Simulation summary

| crystal | functional | remark | d(Ti–N) at the transition state for the bond being cleaved [Å] | imaginary frequency of the transition state (magnitude, rigid slab) [1/cm] | net Bader charge of the adsorbate at the transition state [e] | E_ZPE(TS) − E_ZPE(IS) [eV] |
|---|---|---|---|---|---|---|
| reaction Ti(N(CH3)2)Cp(NH)* → TiCp(NH)* + N(CH3)2* on N/Ti-terminated TiN(100) | rev-vdW-DF2 | - | 3.09 | 139 | -0.52 | -0.06 |
| reaction Ti(N(CH3)2)2(Cp)* → Ti(N(CH3)2)(Cp)* + N(CH3)2* on Al-terminated γ-TiAl(110) | rev-vdW-DF2 | the program warned about an electronic state | 3.83 | 76 | -0.97 | -0.06 |